Simulation summary

monoclinic HfO2 in P21/c, As on Hf's site, charge -2, spin 1/2, about C1 symmetry, nucleus: Hf with 7 O at 1.96 to 2.27 Å, 3.29 Å from the atom with the most spin
functional: HSE06
remark: this charge is never the stable one; the isotropic part lacks core polarization
principal component of A(¹⁷⁷Hf) with the smallest absolute value: 4.34 MHz
¹⁷⁷Hf HFC principal value A_ii (second largest in magnitude): 4.46 MHz
¹⁷⁷Hf principal hyperfine coupling constant (largest in magnitude): 7.07 MHz